HfSeTe [P3m1], +1% biaxial strain in the (0001) plane by optB88-vdW => lowest optical-branch frequency at the BZ center (negative for an imaginary mode) 85.67 cm-1